First-principles data

## In6AsSb5 (P4mm), Cd substituting for In (next to 2 In and 8 Sb), 1 in 12
PBEsol results
substitution energy E_sub: -0.03 eV

## Pb8SSe7 (Pmmm), neutral S_Se (site 3 of 4), 32-atom supercell, referenced to the pure elements
r2SCAN+rVV10 results
ΔE_f: -0.05 eV

## Hf3Zn2 (P4/mmm), (110) surface, 4.6 Å film
r2SCAN results
surface energy: 1.89 J/m^2

## Sn2SrCs2S4 (C2/m), In_Sn, substitution level 1/6
HSE06 results
remark: doubtful: it includes the strain energy of another functional's geometry
substitution energy E_sub: 0.11 eV

## Zn2Cd4MgTe7 (Imm2), Hg_Zn (site 1 of 2), substitution level 1/4
r2SCAN+rVV10 results
remark: doubtful: it includes the strain energy of another functional's geometry
substitution energy E_sub: 0.69 eV

## CuNiLaSi2 (P4/nmm)
PET-OMat-S (machine-learned potential) results
lowest ω_opt(Γ) (< 0 if imaginary): 98.30 1/cm

## Al4Pt2Ru (R-3m)
PET-MAD-S 1.6 (machine-learned potential) results
remark: without LO-TO splitting
highest-frequency Γ mode without LO–TO splitting: 337 1/cm

## Fe3CrTa2 (R-3m), Mn_Cr, substitution level 1/4
PBEsol+DMFT results
maximum long-time d-shell magnetic moment in the paramagnetic phase: 0.515 μ_B
instantaneous d-shell moment (maximum over sites): 2.079 μ_B

## AgPd7Se2 (I4/mmm), neutral V_Pd (11-fold site), 30-atom supercell
SG4 results
density of states within about 0.4 eV of the Fermi energy: 0.675 states/eV per atom

## In4TeSe2S (Pm), Ge_In (site 4 of 8), substitution level 1/16
DD-RSH-CAM results
remark: doubtful
total spin moment per cell: 0.500 μ_B
maximum site-projected spin moment: 0.079 μ_B

## TiScO (P4/nmm)
PBEsol+DMFT results
calculated bandgap energy: 0.00 eV

## Zr4Te3Se (Pm)
SevenNet-0 (machine-learned potential) results
bulk modulus: 90 GPa

## MgCd2HgTe4 (R3m), (11-20) surface, 4.6 Å film
PBEsol results
EA: 3.43 eV

## ZnPd2CoSc4(10-10) surface (R-3m), 5.3 Å thick film
PBEsol results
vacuum work function: 3.41 eV

## SnW4V4 (Imm2)
PET-OMAD-S (machine-learned potential) results
average volume per atom: 15.0 Å3/atom

## GdFeSi (P4/nmm), neutral Si vacancy, 24-atom cell, from the pure elements
PBEsol results
remark: doubtful
ΔE_f: 4.22 eV